{"compound": "EuZrP2", "space_group": "R-3m", "method": "r²SCAN", "Zr–P nearest-neighbor distance [Å]": 2.69, "Eu–P nearest-neighbor distance [Å]": 2.90}
{"compound": "CaRhSi2", "space_group": "Pnma", "method": "r²SCAN", "unscreened Drude ħω_p [eV]": 3.31, "lowest of the three principal unscreened plasma energies [eV]": 2.25, "position of the lowest plasmon resonance [eV]": 16.41, "LSPR quality factor −ε′/ε″ (λ = 633 nm)": 0.26, "solar-weighted absorptance of an optically thick sample [%]": 44, "visible light transmittance of a 10 nm film [%]": 30}